{"compound": "C₁₆H₁₄Br₂CuN₂O₄", "space_group": "C2/c", "method": "r2SCAN+rVV10", "mean Bader charge (N) [e]": -0.70, "mean Bader charge (H) [e]": 0.06, "mean Bader charge (Cu) [e]": 1.18, "mean Bader charge (C) [e]": 0.21, "mean Bader charge (O) [e]": -0.96, "mean Bader charge (Br) [e]": -0.11}
{"compound": "Br₅KNa₄", "space_group": "C2/m", "method": "r2SCAN+rVV10", "mean Bader charge (K) [e]": 0.82, "mean Bader charge (Na) [e]": 0.88, "mean Bader charge (Br) [e]": -0.86}
{"compound": "GdO₆PaRa₂", "space_group": "Fm-3m", "method": "DFT-r2SCAN", "mean Bader charge (Ra) [e]": 1.62, "mean Bader charge (Gd) [e]": 2.13, "mean Bader charge (Pa) [e]": 2.88, "mean Bader charge (O) [e]": -1.37}
{"compound": "beta-erbium dihydride", "method": "DFT-r2SCAN", "mean Bader charge (Er) [e]": 1.66, "mean Bader charge (H) [e]": -0.83}